Computed values

With r²SCAN, we obtain for ZrVCu2Sn4 (space group P4mm, No. 99) (remark: without LO-TO splitting) a highest optical phonon frequency at Γ of 210 1/cm.
With MACE-MPA-0 (machine-learned potential), we obtain for CoNi5Ge3 (space group Amm2, No. 38) (remark: without LO-TO splitting) a highest optical phonon frequency at Γ of 275 1/cm.
Calculations on C18H10Br2N2O4 (space group P2_1/c, No. 14) with r2SCAN+D3(BJ) (remark: doubtful: the cell's symmetry or starting geometry may have kept it from a lower structure; without LO-TO splitting) yield a highest optical phonon frequency at Γ of 3209 1/cm.
Calculations on CaTcF6 (space group Fm-3m) with PET-MAD-S 1.6 (machine-learned potential) (remark: without LO-TO splitting) yield a highest optical phonon frequency at Γ of 630 1/cm.
Calculations on Y5CoAu4 (space group P4/mmm, No. 123) with PET-OMat-S (machine-learned potential) (remark: without LO-TO splitting) yield a highest optical phonon frequency at Γ of 181 1/cm.
With EAM (force field), we obtain for NiAgCo3 (space group Cm, No. 8) (remark: without LO-TO splitting) a highest optical phonon frequency at Γ of 265 1/cm.
With PET-MAD-S 1.6 (machine-learned potential), we obtain for NbAuMg (space group P6_3/mmc, No. 194) (remark: without LO-TO splitting) a highest optical phonon frequency at Γ of 282 1/cm.
With PET-OMAD-S (machine-learned potential), we obtain for Zr3Ti3C2N4 (space group Pmm2, No. 25) (remark: without LO-TO splitting) a highest optical phonon frequency at Γ of 672 1/cm.
With GGA-PBEsol, we obtain for Sr2SnTe3 (space group P-3m1, No. 164) (remark: without LO-TO splitting) a highest optical phonon frequency at Γ of 152 1/cm.
Calculations on Hf2TaPtSi4 (space group Pmm2, No. 25) with MACE-MPA-0 (machine-learned potential) (remark: doubtful: it relaxed to a cell whose proportions differ from the given one's by over 8%; without LO-TO splitting) yield a highest optical phonon frequency at Γ of 343 1/cm.
Calculations on Cu3NbSe3Te (space group R3m, No. 160) with PET-OMat-S+D3(BJ) (machine-learned potential) (remark: without LO-TO splitting) yield a highest optical phonon frequency at Γ of 307 1/cm.
Calculations on LiHg2AlSe4 (space group I-4, No. 82) with PET-OMat-S+D3(BJ) (machine-learned potential) (remark: without LO-TO splitting) yield a highest optical phonon frequency at Γ of 384 1/cm.